Q: What does rVV10 give for MoVSn2S8 (P3m1, trigonal) (remark: doubtful: the average over energy may be far from the value at the Fermi level itself, and can even change the other way)?
A: The spin polarisation near the Fermi level is -5.78 %.

Task: estimate the BEEF-vdW result for a (100) film of SrAuBi2 (about 7 Å thick (on the ordered crystal's own axes), with Eu for the outermost Sr).
Answer: spin polarisation near the Fermi level 7.33 % and largest spin moment on one atom 6.619 μB

Task: estimate the TM result for AcIrCoO6 (P312, trigonal).
Answer: spin polarisation near the Fermi level -4.92 % and largest spin moment on one atom 1.087 μB

Task: estimate the GGA-PBEsol result for NdP5 (P21/m, monoclinic).
Answer: spin polarisation near the Fermi level 82.70 % and largest spin moment on one atom 3.103 μB

Q: What does r2SCAN meta-GGA give for the (110) surface of MnCu2In (Fm-3m, cubic) (film thickness 8.6 Å) (remark: doubtful)?
A: The spin polarisation near the Fermi level is -24.72 %.

Task: estimate the TM result for Ga incorporated on the Fe sublattice (GaFe) in FeIr3 (Pm-3m, cubic) (site fraction 1/8).
Answer: spin polarisation near the Fermi level 24.64 %

Q: What does r2SCAN meta-GGA give for N incorporated on the O sublattice (NO) (site 1 of 2) in paramelaconite (Cu4O3) (doped with 16.7% nitrogen)?
A: The spin polarisation near the Fermi level is 31.23 %.

Q: What does r2SCAN meta-GGA give for Cr incorporated on the vanadium sublattice (Cr_V) in Zr2TiVN4 (R3m, rhombohedral) (site fraction 1/4)?
A: The spin polarisation near the Fermi level is 16.71 %, the net spin moment of the cell is 7.14 μB and the largest spin moment on one atom is 2.459 μB.

Task: estimate the r2SCAN meta-GGA result for RbMnVCl6 (P312).
Answer: spin polarisation near the Fermi level 100 % and largest spin moment on one atom 4.523 μB

Task: estimate the GGA-PBEsol result for FePtPdNi5 (Amm2) (remark: doubtful: the average over energy may be far from the value at the Fermi level itself, and can even change the other way).
Answer: spin polarisation near the Fermi level -48.81 %

Task: estimate the r²SCAN+rVV10 result for MnPd12Au3 (P4/mmm, tetragonal) (remark: doubtful).
Answer: spin polarisation near the Fermi level -12.32 %

Task: estimate the HSE06 hybrid DFT result for the (11-20) surface of Co2NiCu (P3m1, trigonal) (film thickness 7.4 Å) (remark: doubtful).
Answer: spin polarisation near the Fermi level 17.17 %